With r2SCAN, we obtain for an In atom (bonded to 6 O; 3.93 Å from the defect) at an O vacancy (charge 0; the missing O was bonded to 1 In, 1 Ga and 2 Zn; nearest metals Ga at 1.5 Å, In at 1.9 Å, Zn at 2.2 Å, Zn at 2.5 Å and In at 3.5 Å) in a-InGaZnO4 (cooling rate 270 K/ps) (remark: such values missed their lab check, which had only other elements; a learned potential made the glass) a nuclear quadrupole interaction constant C_Q(¹¹⁵In) of 147 MHz and an asymmetry ηQ of the quadrupole coupling tensor of 0.25.